Q: What does r²SCAN give for the (100) surface of tetragonal Pd2Au2Bi intermetallic (space group P4/mbm) (film 3.6 angstroms in thickness) (remark: doubtful)?
A: The density of states within about 0.2 eV of the Fermi level is 0.482 states/eV per atom.

Q: What does TASK give for orthorhombic ZrSbSe (space group Immm)?
A: The density of states within about 0.2 eV of the Fermi level is 0.175 states/eV per atom.

Task: estimate the LDA result for orthorhombic titanium molybdenum carbide Ti2MoC3(001) (space group Pnma) (film 13.7 angstroms in thickness).
Answer: density of states within about 0.2 eV of the Fermi level 0.375 states/eV per atom

Task: estimate the GGA-PBEsol result for the (110) surface of tetragonal Rh4Co intermetallic (space group I4/m) (film 8.3 angstroms in thickness).
Answer: density of states within about 0.2 eV of the Fermi level 1.757 states/eV per atom, spin polarisation near the Fermi level -14.63 % and largest spin moment on one atom 1.688 μB

Task: estimate the r²SCAN+rVV10 result for hexagonal scandium rhodium aluminum silicide Sc3RhAl3Si2(10-10) (space group P-62m) (film 22.8 angstroms in thickness).
Answer: density of states within about 0.2 eV of the Fermi level 0.345 states/eV per atom

Q: What does GGA-PBEsol give for monoclinic iron hafnium silicide Fe2Hf3Si4(010) (space group C2/m) (film 3.9 angstroms in thickness)?
A: The density of states within about 0.2 eV of the Fermi level is 0.690 states/eV per atom, the spin polarisation near the Fermi level is -16.87 % and the largest spin moment on one atom is 1.653 μB.

Q: What does r²SCAN+rVV10 give for the (110) surface of Ti5Mn4Co (space group P4/mmm) (4.2 Å film) (remark: doubtful)?
A: The density of states within about 0.2 eV of the Fermi level is 0.827 states/eV per atom, the spin polarisation near the Fermi level is -53.24 % and the largest spin moment on one atom is 3.331 μB.

Q: What does AM05 give for the (10-10) surface of Ag3Te (space group P63/mmc) (10.7 Å film)?
A: The density of states within about 0.2 eV of the Fermi level is 0.103 states/eV per atom.

Q: What does rVV10 give for the (001) surface of Pt2Ni (space group I4/mmm) (16.5 Å film)?
A: The density of states within about 0.2 eV of the Fermi level is 1.329 states/eV per atom, the spin polarisation near the Fermi level is -49.16 %, the largest spin moment on one atom is 0.936 μB and the orbital moment of the most magnetic element is 0.015 μB.

Task: estimate the r²SCAN+rVV10 result for the (100) surface of Ti2Mo3 (space group C2/m) (6.3 Å film).
Answer: density of states within about 0.2 eV of the Fermi level 1.204 states/eV per atom

Task: estimate the SCAN+rVV10 result for the (100) surface of BaRu2O6 (space group Pbam) (6.0 Å film).
Answer: density of states within about 0.2 eV of the Fermi level 0.497 states/eV per atom

Q: What does HSE give for tetragonal Y2CuGa intermetallic (space group P4/mmm)?
A: The density of states within about 0.2 eV of the Fermi level is 0.556 states/eV per atom and the mean Fermi velocity is 4.459 10⁵ m/s.